r2SCAN gives Co2Y2B2CN [No. 99] a shortest B–N bond length of 1.48 Å, a shortest B–C bond length of 1.53 Å, a shortest Co–B bond length of 2.08 Å, a shortest Y–N bond length of 2.38 Å and a shortest Y–C bond length of 2.42 Å.
r2SCAN+rVV10 predicts that ordered CdTe0.5S0.5 [No. 122] has an energy offset between the first and second valence bands of 0.07 eV.
r2SCAN predicts that GaNi3Nb2 [No. 69] has a DOS(EF) of 0.56 per eV per atom.
r2SCAN predicts that Ga3Mo2Ti4C3 [No. 15] has a main component Vzz of the EFG tensor at Mo of 1.94 ×10²¹ V/m², a η of the EFG at Mo of 0.53, an unsigned quadrupole coupling constant (QCC) of Mo of 1.03 MHz and a maximum molybdenum nuclear quadrupole resonance (NQR) frequency of 0.295 MHz.
r2SCAN predicts that Al4CuPtSc2 [No. 38] has an absorption cross section per unit volume of a small sphere in water from 400 to 700 nm of 16 μm²/μm³ and an absorption cross section per unit volume of a small sphere in water from 700 to 1350 nm of 4.0 μm²/μm³.
r2SCAN+rVV10 gives Rb3Np2S7 [Cmmm] a V/N of 27.9 Å³ per atom.
r2SCAN predicts that MoNpScO6 [No. 102] has a Np spin moment magnitude (with SOC) of 2.42 μB, a Mo spin moment magnitude (with SOC) of 0.55 μB and a total spin moment M_spin with spin–orbit coupling (SOC) of 3.87 μB per formula unit.
r2SCAN gives In4NiCoSc2 [No. 38] a mean Bader atomic volume of scandium of 12.7 Å^3, a mean Bader atomic volume of cobalt of 17.8 Å^3, a mean Bader atomic volume of nickel of 17.7 Å^3 and a mean Bader atomic volume of indium of 22.8 Å^3.
r2SCAN predicts that Ce2KN3 [No. 194] has a V/N of 17.6 Å³ per atom.
r2SCAN+rVV10 shifted to the HSE06 gap predicts that ZnNaAsSe3 [No. 11] has a long-wavelength limit of the optical refractive index n∞ of 3.02, an electronic contribution to the dielectric constant of 9.15, a n at 589 nm of 3.84, a Δn(λ → ∞) of 0.658, a birefringence (λ = 589 nm) of 1.560 and a threshold energy for direct absorption of 1 per micrometer of 2.01 eV.
r2SCAN gives Sn2IrSc [No. 63] a V/N of 20.4 Å³ per atom.
r2SCAN gives VNi6Pd [P4/mmm] a main component Vzz of the EFG tensor at V of -1.74 ×10²¹ V/m², a η of the EFG at V of 0.00, an unsigned quadrupole coupling constant (QCC) of V of 2.18 MHz, a maximum vanadium nuclear quadrupole resonance (NQR) frequency of 0.468 MHz, a main component Vzz of the EFG tensor at Pd of 0.31 ×10²¹ V/m² and a η of the EFG at Pd of 0.00.
r2SCAN predicts that SnNiLa [No. 62] has a DOS(EF) of 0.68 per eV per atom.
r2SCAN gives ZnO [Pbca] a shortest Zn–O bond length of 1.94 Å.
r2SCAN gives Mg2SiO4 [Cmc21] a hole effective mass along [100] of 0.78 mₑ, a hole effective mass along the c axis of 8.8 mₑ and a hole eff. mass (b direction) of 29 mₑ.
r2SCAN predicts that In5NiSr [No. 123] (remark: metallic, and in good metals electrons carry most of the heat) has a ratio of bulk modulus to shear modulus of 1.91, a vl of 3.55 km/s, a transverse elastic wave velocity vt of 1.97 km/s, an average speed of sound of 2.19 km/s, a θD of 227 K and a lower limit of lattice thermal conductivity of 0.50 W/m-K.
r2SCAN with spin–orbit coupling gives BeHgS2 [No. 8] a hole-band spin splitting of 0.00 meV, a spin-splitting coefficient αVB of 0.13 eV Å, a conduction-electron spin splitting of 0.00 meV and a SOC-induced spin-splitting parameter α (conduction band) of 0.08 eV Å.
r2SCAN+rVV10 gives AsO2 [No. 62] a modulus of rigidity of 22.9 GPa, a modulus of elasticity in tension of 58.7 GPa, a Poisson's ratio of 0.28, a calculated density of 4.42 g/cm^3, a K of 36.2 GPa and a universal anisotropy index A^U of 2.0.
r2SCAN gives In5IrBa [No. 123] an ε2 at 3 eV excluding the intraband (Drude) term of 11 and an ε2 at 5 eV excluding the intraband (Drude) term of 5.6.
r2SCAN predicts that BaMg3Pd2 [Cmcm] has a V/N of 23.4 Å³ per atom.
r2SCAN gives SnSc2K2O6 [No. 12] an energy offset between the first and second valence bands of 0.11 eV.
r2SCAN predicts that Mg8RuPt2 [Immm] has a calculated Eg of 0.00 eV.
r2SCAN predicts that InZnCuRh [No. 216] has an In 5s PDOS per atom integrated over occupied states of 1.2, a normalized first moment of the occupied In 5s projected density of states about EF of -6.85 eV, an In 5p PDOS per atom integrated over occupied states of 2.7 and a normalized first moment of the occupied In 5p projected density of states about EF of -3.86 eV.
r2SCAN gives Pd4Si [No. 65] a ρλ along the worst axis of 16.7 ×10⁻¹⁶ Ω m².